Computed values

Calculations on Ba₆Ir₂Au (space group No. 162) with DFT (r2SCAN) yield a reflectance (450 nm) of 38 %, a reflectance (550 nm) of 35 %, a reflectance (633 nm) of 42 % and a reflectance (650 nm) of 45 %. With DFT (r2SCAN), we obtain for Na₂MgB₄N₄H₂₀ (space group No. 88) an electrons per atom (filled shells, B 2p) of 2.5, a band centre from the valence band top (filled shells, B 2p) of -1.95 eV, an electrons per atom (filled shells, N 2p) of 4.4, a band centre from the valence band top (filled shells, N 2p) of -3.73 eV, an electrons per atom (filled shells, H 1s) of 0.8 and a band centre from the valence band top (filled shells, H 1s) of -3.22 eV. With r2SCAN+U, we obtain for Na14Fe2O9 (space group P-1) a mean Bader basin volume (Na) of 9.1 Å³, a mean Bader basin volume (Fe) of 13.4 Å³ and a mean Bader basin volume (O) of 21.5 Å³. Calculations on RbMgCrF₆ (space group No. 74) with hybrid DFT (HSE06) yield a sizes of the largest moments within atomic spheres (Cr) of 2.42 μB.